rhombohedral Y2Fe9Al8 in No. 166; r2SCAN meta-GGA; net moment 0.9 μB/atom
trigonal MnPdPtO6 in No. 163; r2SCAN meta-GGA; net moment 0.0 μB/atom